Calculated properties

## PdAu3Al (No. 12), neutral Pd antisite on the Au site (Pd_Au) (next to 1 Al, 7 Au and 4 Pd), 30 atoms per supercell, pure elements as reference
DFT-PBEsol results
formation energy E_f: -0.25 eV